Calculated properties

gas-phase dissociation ZrCl4(OMe2)⁺ → ZrCl4 + Me2O⁺ by ωB97M-V//ωB97X-D3(BJ) (remark: not checked against measurements) => dissociation energy at 0 K 0.69 eV
gas-phase fragmentation of precursor ion C2H5Cl⁺ to product ion CH2Cl⁺ and neutral CH3, parent molecule: chloroethane by ωB97M-V//ωB97X-D3(BJ) (remark: not checked against measurements) => dissociation energy at 0 K 1.64 eV